First-principles data

Task: estimate the hybrid DFT (HSE06) result for Be13C5N2 (P-3m1).
Answer: computed least direct gap 2.72 eV

Q: What does DFT (r2SCAN) give for Mn$_3$Cu$_2$Se$_4$ (Pna2$_1$)?
A: The density is 5.52 g/cm³, the energy above competing phases is 57 meV/atom and the cohesive energy is 3.69 eV/atom.

Task: estimate the r2SCAN+rVV10 result for CuMgMnPtSe4 (P-3m1).
Answer: energy of formation -0.7 eV/atom

Q: What does DFT (r2SCAN) give for the (001) surface of Cs2Mn3S4 (Ibam) (another cut) (remark: may be polar)?
A: The surface energy is 0.9 J/m2.

Q: What does hybrid DFT (HSE06) give for KLiO2 (Cmme)?
A: The computed least direct gap is 5.75 eV.

Q: What does DFT (r2SCAN) give for the (010) surface of Y6FeNi (P21/m)?
A: The work function is 2.9 eV.

Task: estimate the DFT (r2SCAN) result for MnWB (Cmcm).
Answer: density 12.04 g/cm³, energy above competing phases 89 meV/atom, cohesive energy 6.07 eV/atom and states at Fermi level 0.42 per eV per atom

Q: What does r2SCAN+rVV10 give for GaNiSbS$_4$ (Pmc2$_1$)?
A: The largest atomic moment is 1.37 μB, the magnetisation is 0.00 T and the lead of parallel spins over the best other order is -24 meV per magnetic atom.

Task: estimate the DFT (r2SCAN) result for TaHfTh$_2$Sb$_2$ (Immm).
Answer: bulk modulus 112 GPa

Task: estimate the DFT (r2SCAN) result for Ba$_2$GeO$_3$ (P$\bar{3}$).
Answer: energy of formation -2.5 eV/atom

Q: What does diffusion Monte Carlo on cohesion (with LDA's fixed nodes, against r2SCAN) give for ScCsO$_2$ (I$\bar{4}$2d)?
A: The correction by diffusion Monte Carlo to the cohesive energy is -0.08 eV per atom.

Q: What does r2SCAN+rVV10 give for HfO$_7$N$_2$ (P2$_1$/m)?
A: The volume is 13 Å³/atom.

Q: What does DFT (r2SCAN) give for the Mn$_2$BaSb$_2$(105) surface (I4/mmm)?
A: The surface energy is 0.5 J/m2.

Task: estimate the r2SCAN+rVV10 result for Sn$_5$CdSb$_2$ (I$\bar{4}$2m).
Answer: density 5.60 g/cm³, energy above competing phases 100 meV/atom, cohesive energy 2.96 eV/atom and states at Fermi level 0.08 per eV per atom

Task: estimate the r2SCAN+rVV10 result for CrGaGeS$_5$ (P1).
Answer: volume 21 Å³/atom

Task: estimate the r2SCAN+U result for IrNi$_2$O$_5$ (P2$_1$/c) (remark: the magnetic order is undecided).
Answer: largest atomic moment 1.44 μB, magnetisation 0.24 T and size of the spin polarisation at Fermi level 61 %

Task: estimate the DFT (r2SCAN) result for BaSrCa2Si2 (Pmc21).
Answer: net moment 0.0 μB/atom

Q: What does DFT (r2SCAN) give for HfFeZn2 (R3m) (remark: the magnetic order is undecided)?
A: The net moment is 0.4 μB/atom.

Q: What does r2SCAN+rVV10 give for the AlMn$_2$AgTe$_4$(001) surface (C2)?
A: The surface energy is 0.1 J/m2.

In the lab, SbO2 (phase not stated) shows a density of 6.64 g/cm³ (artificial, from specific gravity) and a cohesive energy of 4.1853 eV per atom (0 K).
Q: What does DFT (r2SCAN) give for SbO2 (Cc)?
A: The density is 4.73 g/cm³, the energy above competing phases is 188 meV/atom and the cohesive energy is 4.05 eV/atom.

Task: estimate the DFT (r2SCAN) result for the VTiN$_2$(100) surface (Fd$\bar{3}$m).
Answer: surface energy 1.5 J/m2

Q: What does DFT (r2SCAN) give for Fe$_5$N (P$\bar{6}$m2)?
A: The net moment is 0.0 μB/atom.

Q: What does DFT (r2SCAN) give for the (11-20) surface of Hf2MnAl3 (R-3m)?
A: The work function is 4.3 eV.

Q: What does r2SCAN+rVV10 give for the PbSrAs$_2$(211) surface (I$\bar{4}$2d) (remark: perhaps lowered by a distortion)?
A: The surface energy is 0.3 J/m2.

Task: estimate the PET-OMat, harmonic, on a structure that the potential relaxed and DFT didn't result for GeRuO$_3$ (Cmc2$_1$).
Answer: lowest optical phonon at Γ (negative if imaginary) by a learned potential 23 cm⁻¹, highest phonon at Γ without the LO shift by a learned potential 791 cm⁻¹, lowest phonon among the waves that double the cell (negative if imaginary) by a learned potential -203 cm⁻¹, most imaginary phonon (negative, or 0 if there is none) by a learned potential -203 cm⁻¹ and top of the phonon spectrum by a learned potential 809 cm⁻¹

Task: estimate the DFT (r2SCAN) result for Ti$_2$ZrC (Cmcm).
Answer: net moment 0.0 μB/atom

Q: What does r2SCAN+rVV10 give for the SnMgPbCaTe$_4$(110) surface (Pmmm)?
A: The surface energy is 0.5 J/m2.

Task: estimate the DFT (r2SCAN) result for Cr4MnFe2 (I4/mmm).
Answer: net moment 0.0 μB/atom

Task: estimate the diffusion Monte Carlo on cohesion (with LDA's fixed nodes, against r2SCAN) result for Cs$_3$SiH$_3$I$_2$ (P3m1).
Answer: correction by diffusion Monte Carlo to the cohesive energy 0.10 eV per atom

Q: What does r2SCAN+U give for MnLaBaF$_7$ (P$\bar{1}$)?
A: The volume is 15 Å³/atom.

Q: What does r2SCAN+U+rVV10 give for TiF$_4$ (P$\bar{4}$2$_1$m)?
A: The volume is 12 Å³/atom.

Q: What does r2SCAN+U give for CrFe$_5$Ni$_3$Li$_6$O$_{15}$ (P$\bar{1}$)?
A: The largest atomic moment is 3.95 μB, the magnetisation is 1.38 T and the lead of parallel spins over the best other order is -14 meV per magnetic atom.